{"compound": "Ca₂KCsSb₂", "space_group": "P4mm, tetragonal", "method": "r2SCAN", "volume [Å³/atom]": 41.8}